cristobalite-type boron orthophosphate, neutral Va_P, 48-atom supercell, referenced to the pure elements by MACE-MPA-0+D3(BJ) (machine-learned potential) → defect formation enthalpy ΔHf 15.26 eV
Al5Ag2 (R-3m) by vdW-DF-cx → D(E) averaged from about 0.4 eV below to about 0.4 eV above EF 0.323 states/eV per atom
Pd2Si (P31m), Al substituting for Si (site 2 of 2), 1 in 9 by r2SCAN meta-GGA → D(E) averaged from about 0.4 eV below to about 0.4 eV above EF 0.244 states/eV per atom
SiGe7 (Cm), neutral Ge_i, 32-atom host supercell, Si-rich regime by r2SCAN meta-GGA (remark: doubtful: it includes the strain energy of another functional's geometry) → defect formation enthalpy ΔHf 3.18 eV
VSe2, Nb substituting for V in a sheet, under +1.5% of biaxial strain in its plane, 25% Nb by DFT (PBE) (remark: not the ground state; doubtful) → net spin magnetisation per cell 2.429 μ_B, largest single-site spin moment (m_max) 1.005 μ_B
GeSi5P7N (Pm) by DFT (PBE) → density ρ 2.478 g cm⁻³, mean nearest-neighbour (NN) spacing 2.120 Å, cell length a 9.739 Å, length of lattice vector b 3.572 Å, c-axis lattice parameter 9.831 Å, cell angle beta (conventional cell) 119.6 degrees
Sr2PdO3 (Immm), (010) surface, 4.0 Å film by HSE06 hybrid DFT → electron affinity χ 2.15 eV
SiSe2 (silicon(IV) selenide) (I-42d), (110) surface, d_slab = 12.1 Å by PBE+D3 (remark: doubtful: it includes the strain energy of another functional's geometry) → specific surface energy 0.61 J/m^2